At the vdW-DF-cx level, CrCo2Te4 (P-42m) (remark: not the ground state; doubtful: it includes the strain energy of another functional's geometry) shows a ΔH_f of 0.07 eV per atom.
According to r²SCAN, ordered Sn0.5Si0.5O2 (Pmmm) has a ΔH_f of -2.12 eV per atom.
According to PBEsol, Sn4Se2STe (Cmmm) has a ΔH_f of -0.41 eV per atom.
At the PBEsol level, ordered MgSiPSb0.5As0.5 (P1) shows a ΔH_f of -0.27 eV per atom.
At the SevenNet-l3i5 (machine-learned potential) level, InCu2N (R-3m) shows a ΔH_f of 0.55 eV per atom.
At the r²SCAN level, Al3BSb4 (R3m) shows a ΔH_f of 0.02 eV per atom.
According to rMS-RPBEl, Nb2CN (Pmma) (remark: doubtful: it includes the strain energy of another functional's geometry) has a ΔH_f of -0.77 eV per atom.
According to LDA, RuTi3 (Pm-3n) has a ΔH_f of -0.29 eV per atom.
At the r2SCAN+rVV10 level, Co7Ti (Fm-3m) (remark: doubtful) shows a ΔH_f of -0.08 eV per atom.
At the HSE06 level, ZnRh2Ta (I4/mmm) shows a ΔH_f of -0.79 eV per atom.
According to r²SCAN, CsScO2 (R-3m) has a ΔH_f of -2.83 eV per atom.
At the PET-OMat-S (machine-learned potential) level, Ag2AuIn (P4/mmm) shows a ΔH_f of -0.11 eV per atom.